Cr$_{2}$LaB$_{6}$ (space group Immm) by PBEsol → lowest Γ-point phonon frequency excluding acoustic modes (imaginary reported as negative) 179.6 cm-1
WS$_{2}$ (tungsten disulphide) (space group P6$_{3}$/mmc), biaxial ε$_{∥}$ = +2.4%, (0001) plane by GFN1-xTB (tight binding) → lowest Γ-point phonon frequency excluding acoustic modes (imaginary reported as negative) 22.30 cm-1